DFT results

- interstitial Zn in porous organosilicate glass (SiCOH) (methyl:Si ratio 2:3), charge state +2, EF at midgap, averaged over the lowest-energy site of each cell: PBEsol on r2SCAN geometries (remark: not checked against measurements; the glass is a bond-switching model) incorporation energy with respect to bulk Zn 3.61 eV, E_sol vs. isolated Zn atom 2.03 eV
- interstitial Mo in amorphous GeO2, charge state +3, EF at midgap, averaged over the lowest-energy site of each cell: r2SCAN+rVV10 on r2SCAN geometries (remark: not checked against measurements; a learned potential made the glass) incorporation energy with respect to bulk Mo 0.24 eV, E_sol vs. isolated Mo atom -5.75 eV